bare TiN(100), reaction LaCp3 → La(C5H5)2* + C5H5* (LaCp3 = tris(cyclopentadienyl)lanthanum), 1.16 nm² cell | RPBE//r2SCAN+rVV10 (remark: r2SCAN+rVV10 missed its lab check on barriers; crowded by its periodic images; the path was followed in a higher electronic state) | activation energy E_a referenced to the adsorbed state 0.94 eV | E_TS − E(separated reactants) 1.84 eV